compound; space group; functional; result
ScMgPt₅Si₂; P4/mmm, No. 123; r²SCAN; "Sc 3d PDOS at E_F (states/eV/Sc atom) 0.86; Pt 5d PDOS at E_F (states/eV/Pt atom) 0.35; Si 3p PDOS at E_F (states/eV/Si atom) 0.35"
AgTeSe₂; P4/mmm, No. 123; r2SCAN+rVV10; "Ag 4d PDOS at E_F (states/eV/Ag atom) 0.21; Te 5s PDOS at E_F (states/eV/Te atom) 0.036; Te 5p PDOS at E_F (states/eV/Te atom) 0.51; Se 4p PDOS at E_F (states/eV/Se atom) 0.51"
SrZn₂; P6/mmm, No. 191; r²SCAN; "Sr 4d PDOS at E_F (states/eV/Sr atom) 0.98; Zn 3d PDOS at E_F (states/eV/Zn atom) 0.006"
BiPdSe; P3m1, No. 156; r²SCAN; "Bi 6s PDOS at E_F (states/eV/Bi atom) 0.032; Bi 6p PDOS at E_F (states/eV/Bi atom) 0.39; Pd 4d PDOS at E_F (states/eV/Pd atom) 0.21; Se 4p PDOS at E_F (states/eV/Se atom) 0.54"
HgMn₄PaS₈; R3m, No. 160; r²SCAN; "Hg 5d PDOS at E_F (states/eV/Hg atom) 0.027; Mn 3d PDOS at E_F (states/eV/Mn atom) 0.33; Pa 6d PDOS at E_F (states/eV/Pa atom) 0.13; Pa 5f PDOS at E_F (states/eV/Pa atom) 0.18; S 3p PDOS at E_F (states/eV/S atom) 0.30"
Eu3MnAlS7; P63; r²SCAN; "Eu 5d PDOS at E_F (states/eV/Eu atom) 0.078; Eu 4f PDOS at E_F (states/eV/Eu atom) 3.09; Mn 3d PDOS at E_F (states/eV/Mn atom) 0.43; Al 3p PDOS at E_F (states/eV/Al atom) 0.012; S 3p PDOS at E_F (states/eV/S atom) 0.27"
Gd₂Rh₂Cd; Immm, No. 71; r²SCAN; "Gd 5d PDOS at E_F (states/eV/Gd atom) 0.61; Gd 4f PDOS at E_F (states/eV/Gd atom) 0.025; Rh 4d PDOS at E_F (states/eV/Rh atom) 0.38; Cd 4d PDOS at E_F (states/eV/Cd atom) 0.014"
TiV5C4; C2/m; r²SCAN; "Ti 3d PDOS at E_F (states/eV/Ti atom) 0.28; V 3d PDOS at E_F (states/eV/V atom) 0.89; C 2p PDOS at E_F (states/eV/C atom) 0.069"
Y₂RuPt₃Ga₄; P4̄m2, No. 115; r²SCAN; "Y 4d PDOS at E_F (states/eV/Y atom) 0.64; Ru 4d PDOS at E_F (states/eV/Ru atom) 0.50; Pt 5d PDOS at E_F (states/eV/Pt atom) 0.20; Ga 4s PDOS at E_F (states/eV/Ga atom) 0.044; Ga 4p PDOS at E_F (states/eV/Ga atom) 0.37"
MnNiCu₂; I4̄m2, No. 119; r²SCAN; "Mn 3d PDOS at E_F (states/eV/Mn atom) 0.31; Ni 3d PDOS at E_F (states/eV/Ni atom) 0.40; Cu 3d PDOS at E_F (states/eV/Cu atom) 0.076"
La₂MgSnN; P4/mmm, No. 123; r²SCAN; "La 5d PDOS at E_F (states/eV/La atom) 0.70; La 4f PDOS at E_F (states/eV/La atom) 0.12; Sn 5s PDOS at E_F (states/eV/Sn atom) 0.025; Sn 5p PDOS at E_F (states/eV/Sn atom) 0.25; N 2p PDOS at E_F (states/eV/N atom) 0.11"
Sr₃Cu₂Sn₇; Cmmm, No. 65; r²SCAN; "Sr 4d PDOS at E_F (states/eV/Sr atom) 0.33; Cu 3d PDOS at E_F (states/eV/Cu atom) 0.098; Sn 5s PDOS at E_F (states/eV/Sn atom) 0.058; Sn 5p PDOS at E_F (states/eV/Sn atom) 0.36"
Ru₆ZnSi₅; Immm, No. 71; r²SCAN; "Ru 4d PDOS at E_F (states/eV/Ru atom) 0.27; Zn 3d PDOS at E_F (states/eV/Zn atom) 0.020; Si 3p PDOS at E_F (states/eV/Si atom) 0.089"
Ca3Cu6Ga5; Immm; r²SCAN; "Ca 3d PDOS at E_F (states/eV/Ca atom) 0.32; Cu 3d PDOS at E_F (states/eV/Cu atom) 0.11; Ga 4s PDOS at E_F (states/eV/Ga atom) 0.053; Ga 4p PDOS at E_F (states/eV/Ga atom) 0.52"
FeNi₂Al₄; R3̄m, No. 166; r²SCAN; "Fe 3d PDOS at E_F (states/eV/Fe atom) 0.63; Ni 3d PDOS at E_F (states/eV/Ni atom) 0.21; Al 3p PDOS at E_F (states/eV/Al atom) 0.12"
YIrPdSi₂; I4̄m2, No. 119; r²SCAN; "Y 4d PDOS at E_F (states/eV/Y atom) 0.53; Ir 5d PDOS at E_F (states/eV/Ir atom) 0.68; Pd 4d PDOS at E_F (states/eV/Pd atom) 0.39; Si 3p PDOS at E_F (states/eV/Si atom) 0.27"